{"compound": "Sb2Se3", "system": "two-dimensional structure, on the lattice of Sb2S3", "method": "LDA", "electron affinity [eV]": 4.17}
{"compound": "Sb2Te3", "system": "two-dimensional structure", "method": "HSE06@PBE", "electron affinity [eV]": 4.16}